Simulation summary

Within DFT (PBEsol), an ordered alloy with Be on 1 of 16 Si sites in Si (space group Fd-3m) (neutral Si15Be cell of symmetry F-43m, in shear on (111) along [11-2], other stresses relaxed) is found to have a true shear stress (at 21% shear strain) of 5.61 GPa, a true shear stress (at 24.5% shear strain) of 5.78 GPa, a true shear stress (at 28% shear strain) of 5.95 GPa, a true shear stress (at 31.5% shear strain) of 6.11 GPa and a true shear stress (at 35% shear strain) of 5.96 GPa.